When a film of trigonal La2O3(0001) on orthorhombic SnS(100) is calculated with r²SCAN+rVV10 with HSE06 band edges, the barrier height for holes going from La2O3 to SnS is -2.37 eV and the barrier height for electrons going from SnS to La2O3 is 1.68 eV.
When a cubic V(111)/tetragonal Ba2OTe(001) stack is calculated with r²SCAN+rVV10 with HSE06 band edges (remark: this method failed a lab check: a barrier's change between two metals on one substrate), the electron injection barrier is 0.216 eV and the hole injection barrier is 2.20 eV.
When Al3Sc(111) on AlF3(11−20) (rhombohedral trifluoride structure) is calculated with r²SCAN+rVV10, the film–substrate separation is 2.05 angstrom.
Experimentally, Al on Si has a Schottky barrier for electrons of 0.69 eV (lightly doped n-type, diode saturation current) and a Schottky barrier for holes of 0.58 eV (p-type, typical value). When Fm-3m Al(100) on Fd-3m Si(100), fit 4 is calculated with r²SCAN+rVV10 with HSE06 band edges (remark: this method failed a lab check: a barrier's change between two metals on one substrate), the electron injection barrier is 0.506 eV and the hole injection barrier is 0.609 eV.
We ran r²SCAN+rVV10 with HSE06 band edges on a film of tetragonal Sr4P2O(001) on cubic BaSnO3(100) and found that its barrier height for holes going from Sr4P2O to BaSnO3 is 2.96 eV and its barrier height for electrons going from BaSnO3 to Sr4P2O is 2.29 eV.
When a tetragonal MoO2(100)/rhombohedral B6P(10-11) stack is calculated with r²SCAN+rVV10 with HSE06 band edges (remark: this method failed a lab check: a barrier's change between two metals on one substrate), the electron injection barrier is 2.04 eV and the hole injection barrier is 1.16 eV.
When La8PtGe5 in I-4 is calculated with r²SCAN, the volume per atom is 29.2 A^3/atom.
We ran r²SCAN+rVV10 with HSE06 band edges on a hexagonal Cr2AlC(0001)/trigonal AgScSe2(10-12) stack, lattice match 3 (remark: this method failed a lab check: a barrier's change between two metals on one substrate) and found that its electron injection barrier is 0.308 eV and its hole injection barrier is 1.04 eV.
When R-3m CuAlO2(01-12) on P21/m TiS3(001) is calculated with r²SCAN+rVV10 with HSE06 band edges, the barrier height for holes going from CuAlO2 to TiS3 is -0.0992 eV and the barrier height for electrons going from TiS3 to CuAlO2 is 2.31 eV.
We ran r²SCAN+rVV10 on hexagonal NbN(10-12) with a cubic Al(100) overlayer, lattice match 3 and found that its W_sep is 3.28 J m⁻², its shortest interatomic distance across the interface is 2.03 angstrom and its interfacial contact potential is 0.299 eV.
We ran r²SCAN with HSE06 band edges on Ge(110) covered by Nb3Ge and found that its electron injection barrier is 0.527 eV and its hole injection barrier is 0.126 eV.
When cubic AlP(100) with a tetragonal SmSF(001) overlayer is calculated with r²SCAN+rVV10, the W_sep is 1.29 J m⁻², the shortest interatomic distance across the interface is 2.47 angstrom and the dipole potential step across the interface is -0.552 eV.
We ran r²SCAN+rVV10 on cubic CdS(110) with a trigonal Mg3Nb6O11(01-12) overlayer and found that its W_sep is 1.36 J m⁻², its shortest interatomic distance across the interface is 2.38 angstrom and its dipole potential step across the interface is -1.12 eV.
We ran r²SCAN+rVV10 with HSE06 band edges on a film of cubic InAs(110) on monoclinic ZrS3(001), lattice match 2 and found that its barrier height for holes going from InAs to ZrS3 is 1.59 eV and its barrier height for electrons going from ZrS3 to InAs is -0.0813 eV.
We ran r²SCAN+rVV10 with HSE06 band edges on P63/mmc RhTe(10-10) on P-4m2 AlGaAs2(100) [zincblende (110)], fit 3 (remark: this method failed a lab check: a barrier's change between two metals on one substrate) and found that its electron injection barrier is 1.01 eV and its hole injection barrier is 0.743 eV.
We ran r²SCAN+rVV10 on tetragonal Nd2O2Te(103) with an orthorhombic ZrSi2(021) overlayer and found that its shortest interatomic distance across the interface is 1.79 angstrom and its dipole potential step across the interface is 1.46 eV.
We ran r²SCAN+rVV10 on orthorhombic ScAlO3(100) with a cubic Cu(110) overlayer and found that its shortest interatomic distance across the interface is 2.07 angstrom and its dipole potential step across the interface is 0.823 eV.
We ran HSE06+SOC on the Al0.625Ga0.375P/In0.4375Ga0.5625As0.25P0.75 heterojunction, strained to GaAs0.5P0.5 (001) and found that its barrier height for electrons going from Al0.625Ga0.375P to In0.4375Ga0.5625As0.25P0.75 is 0.207 eV, its barrier height for holes going from Al0.625Ga0.375P to In0.4375Ga0.5625As0.25P0.75 is -0.561 eV, its calculated energy gap of Al0.625Ga0.375P is 2.06 eV and its calculated energy gap of In0.4375Ga0.5625As0.25P0.75 is 1.70 eV.
When a film of cubic BaZrO3(100) on tetragonal Zn3P2(001) is calculated with r²SCAN+rVV10 with HSE06 band edges, the barrier height for holes going from BaZrO3 to Zn3P2 is -3.39 eV and the barrier height for electrons going from Zn3P2 to BaZrO3 is 0.116 eV.
When an orthorhombic ScGe2(010)/rhombohedral MgCN2(11-20) stack, lattice match 3 is calculated with r²SCAN+rVV10 with HSE06 band edges (remark: this method failed a lab check: a barrier's change between two metals on one substrate), the electron injection barrier is 1.19 eV and the hole injection barrier is 3.83 eV.
When the Al0.4375Ga0.5625N/Al0.8125Ga0.1875N heterojunction, strained to AlN (0001) is calculated with HSE06+SOC, the barrier height for electrons going from Al0.4375Ga0.5625N to Al0.8125Ga0.1875N is 0.523 eV, the calculated energy gap of Al0.4375Ga0.5625N is 4.26 eV and the calculated energy gap of Al0.8125Ga0.1875N is 5.18 eV.
When trigonal CaCd2P2(0001) with a hexagonal Pt2Si3(0001) overlayer is calculated with r²SCAN+rVV10, the shortest interatomic distance across the interface is 2.28 angstrom and the dipole potential step across the interface is 1.31 eV.
We ran r²SCAN+rVV10 on orthorhombic PbZrO3(011) with an orthorhombic Mg2PN3(100) overlayer and found that its W_sep is 1.91 J m⁻², its shortest interatomic distance across the interface is 1.89 angstrom and its dipole potential step across the interface is -1.52 eV.
We ran r²SCAN+rVV10 with HSE06 band edges on a film of cubic AlAs(110) on orthorhombic CaNb2O4(100) and found that its barrier height for holes going from AlAs to CaNb2O4 is -1.02 eV and its barrier height for electrons going from CaNb2O4 to AlAs is -1.14 eV.
When cubic Cu(100) with a trigonal SiTe2(10-10) overlayer, lattice match 4 is calculated with r²SCAN+rVV10, the W_sep is 1.44 J m⁻², the shortest interatomic distance across the interface is 2.40 angstrom and the interfacial contact potential is 0.00404 eV.
We ran r²SCAN+rVV10 on orthorhombic NiSi(001) with a cubic HoMg(100) overlayer and found that its W_sep is 3.67 J m⁻², its shortest interatomic distance across the interface is 2.63 angstrom and its interfacial contact potential is -1.75 eV.
We ran r²SCAN+rVV10 with HSE06 band edges on a cubic YMg(110)/orthorhombic CsPbBr3(010) stack, lattice match 2 (remark: this method failed a lab check: a barrier's change between two metals on one substrate) and found that its hole injection barrier is 0.967 eV.
When rhombohedral CuGaO2(11-20) with a tetragonal In(101) overlayer is calculated with r²SCAN+rVV10, the shortest interatomic distance across the interface is 2.34 angstrom and the dipole potential step across the interface is 0.0524 eV.
We ran r²SCAN+rVV10 with HSE06 band edges on a cubic ZrN(100)/cubic Cs2TeCl6(100) stack (remark: this method failed a lab check: a barrier's change between two metals on one substrate) and found that its electron injection barrier is 1.28 eV and its hole injection barrier is 1.91 eV.
When cubic ZrO2(111) with an orthorhombic Co2Si(001) overlayer is calculated with r²SCAN+rVV10, the shortest interatomic distance across the interface is 1.82 angstrom and the dipole potential step across the interface is 0.480 eV.
When monoclinic GdNbO4(010) with a rhombohedral GeSb2Te4(0001) overlayer is calculated with r²SCAN+rVV10, the W_sep is 0.340 J m⁻², the shortest interatomic distance across the interface is 3.16 angstrom and the dipole potential step across the interface is -0.191 eV.
We ran r²SCAN+rVV10 on F-43m BN(110) on P-6m2 InSe(0001) and found that its W_sep is 0.335 J m⁻², its shortest interatomic distance across the interface is 3.26 angstrom and its dipole potential step across the interface is 0.131 eV.